First-principles data

Ta2NbC3 (P-3m1), (10-10) surface, 5.5 Å film by r²SCAN -> average DOS within approximately ±0.2 eV of the Fermi level 0.299 states/eV per atom
MoRe$_3$S$_4$Te$_4$ (R3m), Bi atom occupying a Te lattice site (BiTe) (next to 3 Re), site fraction 1/8 by PET-OMAD-S (machine-learned potential) -> substitution energy E$_{sub}$ 0.67 eV
AlBGa$_2$Sb$_4$ (R3m), neutral Ga vacancy (VGa) (site 2 of 2), 32 atoms/cell by GGA-PBEsol -> mean outward relaxation of the nearest neighbours around the defect -0.322 angstrom, greatest distance moved by any host atom 0.420 angstrom
KNaTe (Pnma), (001) surface, 4.6 Å film by HSE06@PBE -> ionization potential 3.67 eV
CoS$_2$ (001) (Pa-3), 5.4 Å thick film by MACE-MPA-0 (machine-learned potential) -> E$_{surf}$ 0.48 J m⁻²
Au$_9$HgSn$_2$ (100) (C2), 4.4 Å thick film by GGA-PBE (remark: doubtful) -> average DOS within approximately ±0.2 eV of the Fermi level 0.276 states/eV per atom
α-NaFeO2-type HfN$_2$Sr (11-20) (R-3m), 6.6 Å thick film by HSE06@PBE -> electron affinity 1.47 eV
Co$_6$NbTi (P4/mmm) by GGA-PBEsol -> atomic volume 11.2 Å³/atom
AlNi$_2$Ti (Fm-3m) by EAM (force field) -> atomic volume 13.9 Å³/atom
CdSb-type SbZn, Ge atom occupying a Sb lattice site (GeSb), site fraction 1/16 by r²SCAN -> computed largest gap near E$_F$ 0.306 eV, computed E$_{LUMO}$ − E$_{HOMO}$ 0.000 eV [lab value: undoped SbZn (orthorhombic, Pbca): band gap = 0.5 eV (indirect)]
IIn$_2$Sb (P6$_3$mc) by DFT-LDA (remark: doubtful: it includes the strain energy of another functional's geometry) -> enthalpy of formation -0.15 eV per atom
alpha-Zr (P63/mmc), neutral Zr interstitial, 36-atom cell, from the pure elements by LAK (remark: doubtful: it includes the strain energy of another functional's geometry) -> E$_{form}$ 4.78 eV